Compound, Space group, Theory, Remark, Energy of formation [eV/atom]
AlIr2Si, Fm-3m, DFT (PBEsol), -, -0.58
S8SnTiV2, P2/m, rVV10, -, -0.90
Cu5Ga, Cmmm, DFT (PBEsol), -, -0.08
GeS2Se2Sn5Te2, Cm, optB88-vdW, -, -0.42
ScHfNO2, I212121, HSE06 hybrid DFT, -, -2.92
CGe5Si2, Pmm2, DFT (PBEsol), -, 0.24
Ge3S3SeSn, R3m, HSE06 hybrid DFT, doubtful: it relaxed to a cell whose proportions differ from the given one's by over 8%, -0.20
BiF2S2Sb, Pmn21, rVV10, -, -1.35
Au5GeIn, P4/mmm, r2SCAN meta-GGA, -, -0.02
Br2CsI, P63/mmc, SCAN, -, -1.24
AgAu2Nb, P4/mmm, WC, -, -0.12
Al3Cu2Rh, Cmmm, HSE06 hybrid DFT, doubtful: it includes the strain energy of another functional's geometry, -0.62
BrHK2S, P21/m, revTPSS, doubtful: it includes the strain energy of another functional's geometry, -1.21
C3MoTa2V3, P3m1, HSE06 hybrid DFT, -, -0.57
Zr5TiO3, P31m, r2SCAN meta-GGA, -, -1.90
CGaNW, P3m1, DFT-LDA, doubtful: it includes the strain energy of another functional's geometry, -0.07
ordered AlAs0.25Sb0.75, P3m1, LAK, doubtful: it includes the strain energy of another functional's geometry, -0.27
AgInTi6, Pm-3, r2SCAN meta-GGA, -, -0.08
CGe2Hf3Pt3, I-4m2, rev-vdW-DF2, -, -0.50
Ir3Rh3Ta2VZn3, Imm2, r2SCAN meta-GGA, -, -0.60
MgCaZn3Te5, Imm2, HSE06 hybrid DFT, doubtful: it includes the strain energy of another functional's geometry, -0.86
AsB4Sb3, I-42m, PBEsol+D3(BJ), doubtful: it includes the strain energy of another functional's geometry, 0.28
Cu4Sb10Sn, R3m, PET-OMat-S (machine-learned potential), -, 0.18
HfO3Sn, R-3c, r2SCAN meta-GGA, -, -2.59